a single Al adatom on Pt(111) under 3% of biaxial tension by DFT (PBEsol) (remark: not checked against measurements) → Ea for hopping along the fast-diffusion direction 0.275 eV, adatom–substrate atom exchange barrier 0.708 eV
one W atom adsorbed on the Al(111) slab with an applied equibiaxial tensile strain of 1.5% by r²SCAN+rVV10 (remark: not checked against measurements) → Ea for hopping along the fast-diffusion direction 0.368 eV, adatom–substrate atom exchange barrier 0.127 eV
a single Pt adatom on Au(100) by DFT (PBEsol) (remark: the same calculation in r2SCAN+rVV10 missed its lab check on barriers) → Ea for hopping along the fast-diffusion direction 1.299 eV, adatom–substrate atom exchange barrier 0.250 eV
a single W adatom on Cu(111) with Al in a quarter of its top layer by RPBE (remark: not checked against measurements; functionals disagree on its spin; the added element's arrangement is assumed) → Ea for hopping along the fast-diffusion direction 0.115 eV, adatom–substrate atom exchange barrier 0.585 eV